At the r²SCAN + one-dimensional multiphonon theory with HSE06 coupling level, Si on Hf's site next to a vacancy of O in monoclinic HfO2 (P21/c) (on the O site with 3 Hf neighbours at a mean 2.08 Å, net spin 1 μB at charge +1 and 0 μB at charge 0, in a metastable form at charge 0) (remark: one charge is never the lowest (negative U); near or past the s-wave limit, so it only shows fast capture; such values missed their lab check badly, and real capture can be far faster) shows a direct multiphonon electron capture cross-section at room temperature, charge state +1 of 4.4e-13 cm².

According to HSE06 + one-dimensional multiphonon theory, the V_{In}-Sn_{In} complex in c-indium sesquioxide (on the In site with 6 O neighbours at a mean 2.18 Å and the In site with 6 O neighbours at a mean 2.19 Å, net spin 2 μB at charge +2 and 1 μB at charge +1) (remark: the carrier changes its orbital on the way; the host also self-traps holes; from an extrapolated curve; the repulsion is overstated; such values missed their lab check badly, and real capture can be far faster) has a hole capture cross-section σ_p at room temperature via direct multiphonon emission, defect charge q = +1 before capture of 1.1e-20 cm², a hole capture cross-section σ_p at 150 K via direct multiphonon emission, defect charge q = +1 before capture of 1.9e-22 cm², a hole capture cross-section σ_p at 450 K via direct multiphonon emission, defect charge q = +1 before capture of 7e-20 cm², a hole capture coefficient C_p at room temperature by direct multiphonon capture, initial charge state +1 of 5.6e-14 cm³/s and an E_a of the hole-capture cross-section σ_p(T) around 300 K (initial charge state q = +1) of 0.13 eV.

At the DD-r²SCAN + one-dimensional multiphonon theory with HSE06 coupling level, Fe on Ga's site next to a vacancy of N in wurtzite GaN (P63mc) (net spin 4 μB at charge +2 and 5 μB at charge +1) (remark: from an extrapolated curve; such values missed their lab check badly, and real capture can be far faster) shows a hole capture cross-section σ_p at room temperature via direct multiphonon emission, defect charge q = +1 before capture of 6e-18 cm².

According to HISS + one-dimensional multiphonon theory with HSE06 coupling, the Pt_{Si}-Bi_{Si} complex in diamond cubic silicon (Fd3̄m, #227) (net spin 1 μB at charge 0 and 0 μB at charge -1, in a metastable form at charge -1) (remark: the spin is unsure; from an extrapolated curve; other routes probably dominate; such values missed their lab check badly, and real capture can be far faster) has a direct multiphonon electron capture cross-section at room temperature, charge state 0 of 1.9e-18 cm².

According to HISS + one-dimensional multiphonon theory with HSE06 coupling, the V_{C}-N_{C} complex in 4H-silicon carbide (on the hexagonal site of C and the quasi-cubic site of C, net spin 1 μB at charge 0 and 0 μB at charge -1) (remark: such values missed their lab check badly, and real capture can be far faster) has a direct multiphonon electron capture cross-section at room temperature, charge state 0 of 4.3e-18 cm².